The etch step (*O)3Si(CH3) + HCl(g) → (*O)3SiCl + CH4(g) (HCl replacing CH3) on amorphous SiO₂ slab with 4.1 Si-bound CH₃ groups per nm² of surface (Si center with bond distances of 1.62, 1.64 and 1.67 Å to O and 1.85 Å to C before reaction, 1.85 Å bond cleaved, 1.45 nm² simulation cell) was studied in r²SCAN+rVV10 (remark: not checked against measurements; may include the release of crowding strain; one patch of a glass that a learned potential made; one site of one small amorphous model), where its ΔE (separated reactants → separated products) equals -1.05 eV, its reaction energy from separated reactants to adsorbed products equals -1.26 eV and its desorption energy E_des of the volatile product equals 0.20 eV. Within r²SCAN+rVV10, HCl/wz-ZnO(101̄0) (clean) (coverage 0.75 per nm², reacted: split into Cl (on Zn) and H (on O), 1 Cl-H bond opened) is found to have a summed Bader charge over the original adsorbate atoms of -0.04 e and an adsorption-induced change in vacuum level, ΔE_vac of 0.11 eV. A F_O-F_O pair in monoclinic HfO₂ (P2₁/c) (charge -1, spin 1/2, on the O site with 3 Hf at a mean 2.08 Å and the O site with 3 Hf at a mean 2.08 Å, about C1 symmetry, nucleus: Hf with 6 O at 2.03 to 2.39 Å and 1 F at 2.33 Å, 3.56 Å from the atom with the most spin) was studied in PBEsol on HSE06 geometries (remark: hardly checked against measurements for such a metal; the orbital term is left out, and may be large; the isotropic part lacks core polarization), where its A_iso(¹⁷⁷Hf) equals -22.1 MHz and its ¹⁷⁷Hf anisotropic hyperfine parameter b (A∥ = a + 2b) equals -1.11 MHz. Within r²SCAN+rVV10, the reaction Si-O + HCl → Si-Cl + H-O of one molecule with one Si-O bond in porous organosilicate glass (SiCOH) with two methyl groups to three Si (modelled as Si27C18O45H54) (at one 1.63 Å bond picked for a low transition state, with the attacked Si bonded to 3 O and 1 C, and the leaving O to 2 Si at an angle of 144° to the bond, in the product) (remark: the glass is a bond-switching model) is found to have an interatomic distance from the attacked Si center to the leaving-group O of 3.70 angstrom, a Si(attacked)–Cl(molecule) distance of 2.07 angstrom, a d(Cl_molecule–H_transferred) of 2.41 angstrom and a distance d(O–H) between the leaving and transferred atoms of 0.97 angstrom. the gas-phase reaction Sc(iPr)3 → Sc(iPr)2 + iPr was studied in ωB97M-V//PBE0-D3(BJ) (remark: not checked against measurements), where its bond dissociation enthalpy (BDE) at 298 K equals 270.8 kJ mol⁻¹, its ΔrG (298 K, 1 bar) equals 213 kJ mol⁻¹, its ΔrG (500 K, 1 bar) equals 172 kJ mol⁻¹ and its ΔrG (700 K, 1 bar) equals 133 kJ mol⁻¹. Within r²SCAN+rVV10, the band of the Si-H stretch of SiH2 bonded to C and Si (2 modes per cell) at the reacting site after the step SiH3CH3(g) → SiH2CH3* + H* (at two bonded surface atoms (bare Si and bare Si)) on otherwise H-covered Si(110) (1.3 nm² cell) (remark: the product may have lower forms) is found to have an intensity-weighted band centre (harmonic) of 2206 cm^-1, a Morse-estimated fundamental ν01 of 2128 cm^-1 and a vibrational wavenumber in the harmonic approximation with hydrogen exchanged for deuterium of 1586 cm^-1. The removal of one surface atom as MoF3(g) on Mo(110), with half a layer of O in threefold hollows (2×1), after adsorbing 10.7 F per nm² (1.12 nm² cell) was studied in RPBE//r²SCAN+rVV10 (remark: not checked against measurements; a rebuilt layer, which a real surface needn't reach; an upper bound), where its lowest removal energy found among the sites, with any ligands supplied by the surface equals 1.20 eV. Within DFT (r2SCAN), the asymmetric 50.1° grain boundary (2 -3 0)/(-2 8 -7) (Σ39) in L12 Al3Sc is found to have a circumradius of the largest empty Delaunay sphere through the nuclei of 2.41 angstrom. Within r²SCAN ΔSCF on r²SCAN+rVV10 geometries, an S atom (bonded to O of the surface; accepting 2 H bonds from O) of adsorbed atomic S on hydroxylated α-Al₂O₃(0001) surface with 15.3 bridging OH groups per nm² (coverage 0.73 × 10¹⁴ cm⁻²) (remark: not checked against measurements; less sure, as electrons probably drifted into a level that the hole pulls down) is found to have a S 2p3/2 binding energy shift relative to S bonded to 2 H in gas-phase H₂S of -3.98 eV and a final-state relaxation contribution to the S 2p3/2 chemical shift from sulfur bonded to 2 hydrogen atoms in the free H₂S molecule of -2.23 eV. Within r²SCAN+rVV10, an Y_Hf + V_O complex at the (100)-plane 180° domain wall in Pca2₁ orthorhombic HfO₂ (with tetragonal displacements continuing across the wall and no slip of the polar layers, defect associate of charge +1 occupying (0, 0, 0) and (0.25, -0.25, -0.25) in reduced coordinates of the nonpolar parent, 3-fold coordinated oxygen site, 51 Å² of wall per associate) (remark: not checked against measurements; the wall slides freely from some places; the fixed cell favours places midway through a step; the wall is held partway through a step, so it depends on the defects' spacing; uncorrected for its images' field, which can attract the wall) is found to have a defect binding energy at the domain wall, where positive values favor binding of 0.500 eV. the loss of one O atom from adsorbed HCO to the Ir(211) surface, leaving CH* and O* was studied in harmonic transition-state theory on optB88-vdW//rev-vdW-DF2 (remark: the same calculation in rev-vdW-DF2 missed its lab check on barriers), where its log10 of the rate constant of the forward reaction in s⁻¹ at 200 °C equals 0.8, its log10 of the rate constant of the forward reaction in s⁻¹ at 300 °C equals 2.8, its log10 of the rate constant of the forward reaction in s⁻¹ at 400 °C equals 4.2 and its log₁₀(k_−1/s⁻¹), reverse step, per site with θ = 1 for each reacting adsorbate, T = 300 °C equals -0.2. An H atom (neighbours Ga at 1.66 Å (which has 3 O), In at 2.26 Å (5 O); nearest O at 2.65 and 2.79 Å) at an O vacancy holding two H (charge +2; as one H on metal and a hydroxyl; the missing O was bonded to 2 In and 1 Ga; nearest metals Ga at 1.9 Å, In at 2.3 Å, In at 2.3 Å, Ga at 3.6 Å and In at 3.7 Å) in amorphous indium gallium oxide with an atomic In:Ga ratio of 1:1 was studied in LAK on r²SCAN geometries (remark: such values missed their lab check, which had only other elements; a learned potential made the glass), where its nuclear quadrupole coupling constant C_Q of ²H equals 0.062 MHz and its electric field gradient asymmetry parameter equals 0.23. Within DFT (PBEsol), tetragonal-phase Hf₀.₅Zr₀.₅O₂ with space group P42/nmc (polar-phase (101) in-plane lattice, ε∥ = +3%, this phase in its lowest-energy epitaxial orientation, single quasirandom Hf₁₆Zr₁₆O₆₄ supercell) (remark: the same calculation in r2SCAN+rVV10 missed its lab check; the tetragonal cell is distorted, and is tetragonal only on average) is found to have a mean static dielectric constant at fixed strain of 27.5, an out-of-plane static dielectric constant (constant strain, fourfold axis ~45° from the surface normal) of 24.7, a lowest principal clamped static permittivity ε^S of 20.0, an intermediate principal static κ at fixed strain of 30.1 and a largest eigenvalue of the static dielectric tensor at fixed strain of 32.3. Mo migration by the vacancy mechanism in Ti (P63/mmc) (on Ti's site, paired with a vacancy of Ti) was studied in optB86b-vdW on r²SCAN geometries (remark: not checked against measurements), where its impurity–vacancy binding energy (positive if attractive) equals 0.13 eV. Within HSE06 on r²SCAN geometries, a Zn atom (bonded to 4 O at 1.87 to 2.27 Å) in amorphous In-Ga-Zn-O (In:Ga:Zn = 3:2:1) (pristine, quenched model 2) (remark: such values missed their lab check; a learned potential made the glass; the sign means little, as η is near 1) is found to have a QCC C_Q for Zn-67 of -36.4 MHz. adsorbed atomic O on Al-terminated Al₃Ti(110) was studied in RPBE//rev-vdW-DF2 (remark: the same calculation in rev-vdW-DF2 missed its lab check), where its E_f (vs. H₂O(g), H₂(g)) equals -1.38 eV.